{"compound": "PdSeS", "space_group": "P21/c", "method": "PBEsol", "a [angstrom]": 5.582, "cell length b [angstrom]": 5.683, "lattice constant c [angstrom]": 7.540}
{"compound": "InN5Sc3Y", "space_group": "#44", "system": "(010) facet, 6.9-Å-thick slab", "method": "PET-OMAD-S (machine-learned potential)", "specific surface energy [J m-2]": 1.1}
{"compound": "Hf2O8TiZr", "space_group": "#6", "method": "PBE0", "computed maximum bandgap in the neighbourhood of the Fermi energy [eV]": 5.484, "computed gap between the highest occupied and lowest unoccupied levels [eV]": 5.484}
{"compound": "AsNb2P", "space_group": "#44", "system": "(010) facet, 3.4-Å-thick slab", "method": "PBE", "IP [eV]": 4.9}
{"compound": "Cl4MgZn", "space_group": "#115", "system": "Se(Cl) defect (next to 2 Zn), 6.25% Se substitution", "method": "r²SCAN+D3(BJ)", "net spin magnetic moment per cell [Bohr magnetons]": 0.999, "largest local spin magnetic moment μ_spin [Bohr magnetons]": 0.544}
{"compound": "iron(III) niobate", "space_group": "#65", "method": "PBE", "largest local spin magnetic moment μ_spin [Bohr magnetons]": 3.737}
{"compound": "AlGa5Se6", "system": "two-dimensional structure", "method": "PBE", "a [angstrom]": 6.608, "average distance from each atom to its closest neighbor [angstrom]": 2.477, "thickness between the outermost atoms [angstrom]": 4.845, "mean nearest-neighbour (NN) distance of gallium for a coordination number of 4 [angstrom]": 2.502}
{"compound": "H4HfZr", "space_group": "#12", "system": "(010) facet, 7.0-Å-thick slab", "method": "PBE", "height difference between the highest and lowest nuclei in the film [angstrom]": 5.419, "separation of the closest pair of atoms [angstrom]": 1.925}
{"compound": "GePt2Si", "space_group": "#11", "system": "(010) facet, 7.3-Å-thick slab", "method": "LDA", "work function [eV]": 5.0}
{"compound": "MoW3O8", "space_group": "P-6m2", "method": "revPBE", "computed VBM–CBM gap [eV]": 0.3}
{"compound": "GaIn3Se3Te", "space_group": "#8", "method": "PBE+D3(BJ)", "a [angstrom]": 16.78, "cell length b [angstrom]": 4.058, "lattice constant c [angstrom]": 7.001, "calculated density [g/cm³]": 5.467, "average distance from each atom to its closest neighbor [angstrom]": 2.613, "interaxial angle β in the conventional cell [degrees]": 97.22}
{"compound": "SSe7Si4", "space_group": "#5", "method": "r²SCAN", "calculated density [g/cm³]": 3.716, "average distance from each atom to its closest neighbor [angstrom]": 2.253, "a [angstrom]": 10.75, "cell length b [angstrom]": 5.880, "lattice constant c [angstrom]": 10.85, "interaxial angle β in the conventional cell [degrees]": 114.7}
{"compound": "MoTe4W", "space_group": "#8", "system": "two-dimensional structure, 1-layer slab", "method": "HSE06", "computed Eg^dir [eV]": 1.655}
{"compound": "WC-type niobium nitride", "space_group": "#187", "system": "(11-20) facet, 5.9-Å-thick slab", "method": "PBEsol", "specific surface energy [J m-2]": 3.2}
{"compound": "LiPSe2", "space_group": "Cc", "system": "under +2.4% of biaxial strain in the (100) plane (on the ordered crystal's own axes)", "method": "r²SCAN+D3(BJ)", "computed maximum bandgap in the neighbourhood of the Fermi energy [eV]": 1.261, "computed gap between the highest occupied and lowest unoccupied levels [eV]": 1.261}
{"compound": "CN4Zr5", "space_group": "#12", "system": "V(Zr)^{×} defect (next to 6 N), 30-site supercell, all Δμ = 0 relative to the elemental phases", "method": "PBEsol", "E_form [eV]": 3.6}
{"compound": "N2NbTi", "space_group": "#123", "method": "rVV10", "average DOS within approximately ±0.4 eV of the Fermi level [states/eV per atom]": 0.457}
{"compound": "CdS4Y2", "space_group": "#141", "system": "In(Cd) defect, sublattice concentration 1/4", "method": "AM05", "remark": "doubtful: it includes the strain energy of another functional's geometry", "substitution energy [eV]": 0.5}
{"compound": "CdMgO4Zn2", "space_group": "#156", "system": "F(O) defect (next to 4 Zn), sublattice concentration 1/16", "method": "SevenNet-0 (machine-learned potential)", "substitution energy [eV]": -0.2}
{"compound": "Ta", "space_group": "Im-3m", "system": "(111) surface, 4.7 Å film", "method": "PBEsol", "specific surface energy [J m-2]": 3.0, "experiment": "Ta (Im-3m): mean surface energy = 2.5 J/m² (solid-vapor, at the melting point)"}
{"compound": "beta1-NiZn", "space_group": "P4/mmm", "system": "(110) surface, 7.5 Å film", "method": "PBEsol", "average distance from each atom to its closest neighbor [angstrom]": 2.447, "height difference between the highest and lowest nuclei in the film [angstrom]": 5.826, "separation of the closest pair of atoms [angstrom]": 2.408}
{"compound": "AsMg2RbSe", "space_group": "#119", "system": "at a (001) biaxial strain of -1%, indices referred to the ordered structure's axes", "method": "PBEsol", "a [angstrom]": 4.621, "lattice constant c [angstrom]": 14.66}
{"compound": "Si2TaZr", "space_group": "#166", "method": "AM05", "average DOS within approximately ±0.4 eV of the Fermi level [states/eV per atom]": 0.513}
{"compound": "L12 Pt3In", "space_group": "Pm-3m", "system": "Cd substituting for In, 1 in 8", "method": "PBEsol", "a [angstrom]": 3.987, "avg. dopant–NN distance (12 neighbors) [angstrom]": 2.825, "relative change in mean atomic volume [%]": -0.096}
{"compound": "CoFe", "space_group": "#221", "method": "PBE", "average DOS within approximately ±0.2 eV of the Fermi level [states/eV per atom]": 0.723, "avg. Fermi velocity vF [10⁵ m/s]": 3.470, "DOS spin polarization near EF [%]": -62.65, "largest local spin magnetic moment μ_spin [Bohr magnetons]": 2.723, "experiment": "ordered moment = 2.9 μB (for Fe, ordered alloy, neutron diffraction and magnetometer)"}
{"compound": "AlInN4Sc2", "space_group": "#12", "method": "PBE", "a [angstrom]": 10.35, "cell length b [angstrom]": 3.179, "lattice constant c [angstrom]": 5.527}
{"compound": "BeCu3O4", "space_group": "#156", "method": "PBEsol", "average DOS within approximately ±0.4 eV of the Fermi level [states/eV per atom]": 0.778, "DOS spin polarization near EF [%]": -2.35}
{"compound": "B2CoFe", "space_group": "#31", "system": "(100) facet, 4.5-Å-thick slab", "method": "PBE", "average distance from each atom to its closest neighbor [angstrom]": 1.939, "height difference between the highest and lowest nuclei in the film [angstrom]": 2.927, "separation of the closest pair of atoms [angstrom]": 1.797}
{"compound": "purple plague (AuAl2)", "space_group": "Fm-3m", "system": "(111) surface, 10.4 Å film", "method": "r²SCAN", "specific surface energy [J m-2]": 1.2}
{"compound": "ClNTi2", "space_group": "#164", "system": "(10-10) facet, 7.9-Å-thick slab", "method": "MACE-MPA-0 (machine-learned potential)", "specific surface energy [J m-2]": 0.8}
{"compound": "wurtzite zinc telluride", "space_group": "#186", "system": "(10-10) facet, 11.3-Å-thick slab", "method": "PW91", "electron affinity (EA) [eV]": 3.7, "experiment": "ZnTe (cubic, F-43m): electron affinity = 3.5 eV"}
{"compound": "BrCdI", "space_group": "#156", "system": "two-dimensional structure, 1-layer slab", "method": "HSE06@PBE", "remark": "doubtful", "electron affinity (EA) [eV]": 3.6}